step in which adsorbed CH₃C(O)N and adsorbed O react to give adsorbed CH₂C(O)N and adsorbed OH on Cu(111) | rev-vdW-DF2 | C-H distance in the transition state (breaking bond): 1.55 Å | H-O distance in the transition state (forming bond): 1.12 Å | magnitude of the transition state's imaginary frequency (rigid slab): 741 cm-1 | net Bader charge on the adsorbate in the transition state: -1.81 e | zero-point correction to the forward barrier: -0.17 eV
iridium–thallium neutral-atom pair in isolation, most stable electronic state found, E = 0 for the dissociated atoms | scalar-relativistic PBE0 (remark: not checked against measurements; lacks spin-orbit coupling, which matters here) | interaction energy (1.2 Å apart): 149.0 eV | interaction energy (1.3 Å apart): 96.53 eV | interaction energy (1.4 Å apart): 62.34 eV | interaction energy (1.5 Å apart): 39.97 eV | interaction energy (1.6 Å apart): 25.32 eV | interaction energy (1.8 Å apart): 9.367 eV
an isolated pair of neutral P and Mn atoms, lowest electronic state found, head-on collision, by centre-of-mass energy | scalar-relativistic r2SCAN (remark: not checked against measurements) | distance of closest approach (at 1000 eV): 0.4571 Å | distance of closest approach (at 3000 eV): 0.3015 Å
AsBaCu (space group P6₃/mmc), cell and coordinates from the r²SCAN meta-GGA | r2SCAN + spin-orbit coupling + Boltzmann transport with a constant mean free path (remark: the same calculation in r2SCAN missed its lab check; without dispersion, so weakly bound layers or chains may lie too far apart; its Fermi surface is small, so slight doping could change this greatly; it has a gap, or nearly one, in some functional, so may be no metal; the mean Hall coefficient's sign depends on the scattering that is assumed; so anisotropic that a polycrystal's value can lie far from the mean) | ordinary weak-field Hall coefficient at 295 K (negative if electron-like) (field along a): -148 ×10⁻¹⁰ m³/C | ordinary weak-field Hall coefficient at 295 K (negative if electron-like) (field along c): 103 ×10⁻¹⁰ m³/C | ordinary weak-field Hall coefficient at 295 K (negative if electron-like) (averaged over directions): -64.4 ×10⁻¹⁰ m³/C
amorphous phase of In-Ga-Zn-O with 1:1:2 cation stoichiometry, Ga atom (neighbours O at 1.81, 1.82 and 1.85 Å; nearest metal Zn at 3.08 Å; 2.2 Å from the defect) at an O vacancy (charge +1; the missing O was bonded to 2 Ga and 1 Zn; nearest metals Ga at 1.7 Å, Ga at 2.2 Å, Ga at 3.1 Å, Zn at 3.3 Å and Zn at 3.4 Å) | r²SCAN (remark: not checked against measurements; a learned potential made the glass; this method's Ga and In couplings were 30 to 70% too small in two measured radicals; the isotropic part lacks core polarization; this form is never the stable one in HSE06) | isotropic ⁶⁹Ga hyperfine coupling: 630 MHz | principal ⁶⁹Ga hyperfine value (smallest in size): 592 MHz | principal ⁶⁹Ga hyperfine value (middle in size): 594 MHz | principal ⁶⁹Ga hyperfine value (largest in size): 704 MHz
AlN(0001) with 0.75 ML NH₂ + 0.25 ML NH₃ on the surface Al atoms, reaction N-H* + MoOF4 → N-MoF4(OH)*, simulation cell cross-section 1.00 nm² | ωB97M-V//r2SCAN+rVV10 (remark: r2SCAN+rVV10 missed its lab check on barriers; a lower path may exist; includes a surface proton's move; other bonds change too; the polar slab has an unscreened field) | activation barrier (from the adsorbed state): 0.93 eV
gas-phase ion-pair formation e⁻ + FeCp(SiH3)(CO) → Fe(SiH3)(CO)⁺ + Cp⁻ + e⁻ | r2SCAN-D4//ωB97X-D3(BJ) (remark: not checked against measurements; a ground state's spin is unsure) | thermochemical threshold energy at 0 K: 9.47 eV
Cl:Si(001)-2×1, band of the Ge-Cl stretch of Cl bonded to Ge (one mode per cell) at the reacting site before the step SiCl2(g) + Cl* → SiCl3* (at a surface Ge atom next to Ge), supercell cross-section 2.4 nm² | GGA-PBEsol | mean length of the stretching bonds: 2.162 Å
bare TiN(100) slab, reaction [C4H9O3P]H* + Mo(NtBu)2(NMe2)2 → [C4H9O3P]Mo(NtBu)2(NMe2)* + HNMe2 (Mo(NtBu)2(NMe2)2 = bis(tert-butylimido)bis(dimethylamido)molybdenum) at a full inhibitor layer of butylphosphonic acid (bound by BuPO3H2 → PC4H10O3* + ½ H2; 5.6 per nm²), supercell area 1.78 nm², p_gas = 10 Pa | transition-state theory on r2SCAN+rVV10 (remark: not checked against measurements; from a constrained structure, not a true saddle; its electronic state is in doubt; the final products' energy is unknown; with estimated vibrations) | log10 of the net rate per site in s⁻¹, ignoring competing reactions (150 °C): -108.8 | log10 of the net rate per site in s⁻¹, ignoring competing reactions (250 °C): -89.4 | log10 of the net rate per site in s⁻¹, ignoring competing reactions (350 °C): -76.2
the gas-phase ion-pair formation e⁻ + SnH2Br2 → SnHBr2⁺ + H⁻ + e⁻ | B2GP-PLYP-D3(BJ)//ωB97X-D3(BJ) (remark: not checked against measurements) | thermochemical threshold energy at 0 K: 10.31 eV
monoclinic As₂Se₃, H substituting for Se (HSe), Wyckoff position 4e, coordinated by 2 As at 2.41 Å on average | DD-RSH-CAM (remark: a charge may not be stable; this method missed its lab check) | transition level above valence band (+1/0): 1.01 eV | transition level below conduction band (+1/0): 1.18 eV | transition level above valence band (0/-1): 1.20 eV | transition level below conduction band (0/-1): 0.99 eV
one Pd atom on free-standing pristine monolayer 1H-MoS2 | HSE06+rVV10 on r2SCAN+rVV10 geometries (remark: not checked against measurements; the top is a crossing of two electronic states; assumes that the spin changes freely) | barrier to pass through the sheet from where it lands: 5.32 eV
α-AlF3(01-12) with one added AlF3 unit, ligand transfer F* + SiCl3(CH3) → Cl* + SiFCl2(CH3), which hands Cl to the added Al atom (originally bonded to 5 F), 1.92 nm² cell | transition-state theory on r2SCAN+rVV10 (remark: this method missed its lab check on barriers; a lower path may exist; the barrier may be largely the molecule's release from another site) | log10 of the rate of crossing the barrier in s⁻¹ (from the gas at 1 Torr, per free site, 150 °C): -9.9 | log10 of the rate of crossing the barrier in s⁻¹ (from the gas at 1 Torr, per free site, 250 °C): -8.0 | log10 of the rate of crossing the barrier in s⁻¹ (from the gas at 1 Torr, per free site, 350 °C): -6.6 | log10 of the rate constant of crossing the barrier in s⁻¹ (from the adsorbed state, 150 °C): -6.7 | log10 of the rate constant of crossing the barrier in s⁻¹ (from the adsorbed state, 250 °C): -3.1 | log10 of the rate constant of crossing the barrier in s⁻¹ (from the adsorbed state, 350 °C): -0.7
wurtzite AlN with Ca on 12.5% of the cation sites and Ge on 12.5% of the cation sites, stress-free, one quasi-random Al36Ca6Ge6N48 cell, single domain | r2SCAN+rVV10 (remark: not checked against measurements) | elastic constant C11: 324 GPa | elastic constant C12: 133 GPa | elastic constant C13: 105 GPa | elastic constant C33: 313 GPa | elastic constant C44: 95 GPa
aqueous cleavage of the Si-O bond of Si(CH3)2(OSi(CH3)3)-OSi(CH3)3 by OH⁻, 1 M etchant, 3 more waters treated explicitly, associative channel | PBE0-D3(BJ)/SMD//B3LYP-D4 (remark: this method missed its lab check) | Gibbs energy barrier at 25 °C (largest rise from the reactants or any minimum reached first): 99.7 kJ/mol | log10 of the Eyring rate per bond in s⁻¹ (25 °C, 1 mol/L of etchant): -4.7
reaction Rh(acac)(CO)2* + O* → Rh(CO)2* + CH3C(O)2CHC(CH3)O* on Rh(211), acac: acetylacetonate | harmonic transition-state theory on RPBE//rev-vdW-DF2 | log10 of the forward rate constant in s⁻¹ (200 °C, per site at unit coverages): -11.3 | log10 of the forward rate constant in s⁻¹ (300 °C, per site at unit coverages): -7.3 | log10 of the forward rate constant in s⁻¹ (400 °C, per site at unit coverages): -4.5 | log10 of the backward rate constant in s⁻¹ (300 °C, per site at unit coverages): 5.3
fluorinated β-Ga2O3(010), with 11.6 F per nm², reaction Ga* + 3 F* + N2H4(g) → Ga vacancy + GaF3(N2H4)(g) at a top Ga atom (originally bonded to 3 F and 2 O), 1.37 nm² cell | HSE06-D3(BJ)//r2SCAN+rVV10 (remark: not checked against measurements; the surface is metastable, as it has a lower form) | overall reaction energy per atom removed: 2.67 eV
substitutional Ti at the Ru site 1.3 Å below the Al-terminated RuAl(100) surface | RPBE on rescaled rev-vdW-DF2 geometries (remark: the same calculation in rev-vdW-DF2 missed its lab check on pure metals) | substitution energy (Ti taken from solid Ti, Ru returned to solid Ru): 0.66 eV | segregation energy (from the like site 4.3 Å deep, negative if this site is favored): 0.75 eV
SiF₂CH₃* dissociation to SiFCH₃* + F* at the (110) surface of tungsten | harmonic transition-state theory on rev-vdW-DF2 (remark: this method missed its lab check on barriers) | log10 of the forward rate constant in s⁻¹ (200 °C): 7.5 | log10 of the forward rate constant in s⁻¹ (300 °C): 8.4 | log10 of the forward rate constant in s⁻¹ (400 °C): 9.1 | log10 of the backward rate constant in s⁻¹ (300 °C, per site at unit coverages): 9.3
anion dissociation (WCl₅⁻ → WCl₄⁻ + Cl, gas phase) | ωB97M-V//ωB97X-D3(BJ) (remark: not checked against measurements) | dissociation energy at 0 K: 3.92 eV
AbA-BcB-AbA-BcB-stacked 4-layer WS₂, stacking written from the bottom layer up, anion sites capitalized | optB86b-vdW (remark: not checked against measurements) | spacing between the facing atomic planes of layers 1 and 2 (from the bottom): 3.067 Å | spacing between the facing atomic planes of layers 2 and 3 (from the bottom): 3.065 Å | spacing between the facing atomic planes of layers 3 and 4 (from the bottom): 3.068 Å
H_i in a-In-Ga-Zn-O (In:Ga:Zn = 4:1:1), N = 174 atoms, sample 1 | HISS (remark: a learned potential made the glass; the activation energy is too high, to judge by measurements) | long-range migration barrier from the deepest site (charge +1): 1.88 eV
SrTiO₃ with the perovskite structure, (001) film clamped to the lattice of LaNiO3, space group I4cm, pseudocubic axes a ≤ b, single domain at 0 K and fixed strain | GGA-PBEsol (remark: the same calculation in r2SCAN+rVV10 missed its lab check; the cell is polar, so this may be a frozen ferroelectric's response; r2SCAN+rVV10 missed a lab check of how strain shifts anatase's soft mode; omits the quantum motion that keeps real SrTiO3 non-polar) | polarization induced by 1 MV/cm (normal to the film, in the softer sense): 4.32 μC/cm² | energy density stored at 1 MV/cm (normal to the film, in the softer sense): 2.26 J/cm³
bare Mo(110), adsorbed product of the step WF6 → WF5* + F*, coverage 0.89 per nm² | r2SCAN on r2SCAN+rVV10 geometries (remark: the product may have lower forms) | work function with the adsorbate: 5.55 eV
amorphous In-Ga-Zn oxide (In:Ga:Zn = 2:1:2), Zn atom (neighbours O at 1.92, 1.94 and 1.96 Å; H at 1.72 Å; nearest metal Zn at 2.87 Å; 1.72 Å from the defect) at an O vacancy holding one H (charge +1; as H on metal; the missing O was bonded to 2 In and 2 Zn; nearest metals Zn at 1.8 Å, Zn at 1.9 Å, In at 2.2 Å, In at 2.6 Å and Ga at 3.4 Å) | LAK ΔSCF on r2SCAN geometries (remark: not checked against measurements; a learned potential made the glass; without the cell's charged background, about 0.2 eV higher per unit of positive charge) | core-level Zn 2p binding-energy shift (relative to its element's mean in the defect-free film): 0.36 eV
an isolated pair of neutral Br and W atoms, lowest electronic state found, positive if the W end is positive | scalar-relativistic r2SCAN | dipole moment (1.4 Å apart): -0.38 D | dipole moment (1.5 Å apart): -0.24 D | dipole moment (1.6 Å apart): -0.05 D | dipole moment (1.8 Å apart): 0.56 D | dipole moment (2 Å apart): 1.19 D | dipole moment (2.2 Å apart): 1.99 D
gaseous PhCOOH, name: benzoic acid | CCSD(T)//ωB97X-D3(BJ) | vertical ionization energy: 9.69 eV | adiabatic ionization energy: 9.44 eV | adiabatic electron affinity: 0.11 eV
adlayer of NiCp on Si-terminated NiSi2(111), cell cross-section 1.15 nm^2 | rev-vdW-DF2 | work function (3.5 per nm²): 4.01 eV | mean Bader charge per adsorbate (3.5 per nm²): -0.46 e | work function (5.2 per nm²): 4.70 eV | mean Bader charge per adsorbate (5.2 per nm²): -0.46 e
a-In-Ga-O (cation ratio In:Ga = 1:1), O atom (bonded to 3 Ga at 1.83 to 2.05 Å) (the lower in coupling of 2 such), quenched structure 3, no defects | r2SCAN with semicore states (remark: such values missed their lab check; a learned potential made the glass) | quadrupole coupling C_Q of ¹⁷O: 4.77 MHz
c-AsB, Sn substituting for As (SnAs), charge state -1, free-carrier scattering neglected | r2SCAN + T-matrix and Boltzmann transport (remark: this method missed its lab check on dopants that give free carriers) | threshold defect concentration (lowering the lattice thermal conductivity at 300 K by 10%): 7.2e+17 cm⁻³ | threshold defect concentration (lowering the lattice thermal conductivity at 300 K by 50%): 7.9e+18 cm⁻³
H₃PO₄ + Ge(OH)₄ → H₂O + P(O)(OH)₂(OGe(OH)₃) in aqueous solution, purely implicit solvation in pure water, undissociated molecules at 1 M | ωB97M-V/C-PCM//B3LYP-D4 (remark: checked against only a few measurements) | Gibbs energy of reaction at 25 °C: 7.5 kJ/mol
rutile O₂Sn, Mg substituting for Sn (MgSn), charge +1, spin 3/2, about Cs symmetry, nucleus: O with 2 Sn at 2.16 to 2.18 Å and 1 Mg at 2.22 Å, with the most spin, mean of 3 alike | PBEsol on HSE06 geometries (remark: a lower, rearranged state exists; the ground state is unsure; not a gapped ground state in this method) | isotropic ¹⁷O hyperfine coupling a: -7.53 MHz | axial ¹⁷O hyperfine coupling b (A∥ = a + 2b): -27.9 MHz | quadrupole coupling eQVzz/h of ¹⁷O: -6.44 MHz | net spin on the atom (in its Voronoi cell): 0.619 electrons